Computed values

HSE06 gives the (101) facet of MgHf4In5 (P4/mmm) (9.2 Å thin film) (remark: doubtful: it includes the strain energy of another functional's geometry) an E_surf of 1.43 J m⁻². LDA predicts that the (10-10) facet of LaAgAl4Ge2 (R-3m) (3.7 Å thin film) (remark: doubtful: it includes the strain energy of another functional's geometry) has an E_surf of 1.29 J m⁻². r²SCAN gives the (100) surface of BaPdO3 (C2/m) (14.6 Å film) an E_surf of 0.51 J m⁻². PET-MAD-S 1.6 (machine-learned potential) predicts that the (100) facet of BaPd2Sn2 (P4/nmm) (9.5 Å thin film) has an E_surf of 0.79 J m⁻². r²SCAN gives the (001) surface of TaNb4 (I4/m) (8.2 Å film) an E_surf of 2.48 J m⁻². SevenNet-l3i5 (machine-learned potential) predicts that the (110) facet of TiNbO4 (I4_1md) (4.7 Å thin film) has an E_surf of 0.81 J m⁻². MACE-MPA-0 (machine-learned potential) gives the (110) facet of Ca2AgIn (Fm-3m) (7.9 Å thin film) an E_surf of 0.54 J m⁻². r2SCAN+rVV10 predicts that the (100) facet of CoVS3 (P2_1/m) (5.8 Å thin film) has an E_surf of 1.09 J m⁻². r²SCAN gives the (010) facet of Y6ZnSe5 (C2/m) (18.2 Å thin film) an E_surf of 0.92 J m⁻². SevenNet-0 (machine-learned potential) gives the (11-20) facet of YSc2N (R-3m) (6.5 Å thin film) an E_surf of 0.94 J m⁻². HSE06 gives the (010) facet of SrMgSn (Pnma) (7.3 Å thin film) (remark: doubtful: it includes the strain energy of another functional's geometry) an E_surf of 0.82 J m⁻². PBEsol predicts that the (101) facet of ordered Ta0.2Nb0.8Mn (P4/mmm) (11.9 Å thin film) has an E_surf of 3.47 J m⁻².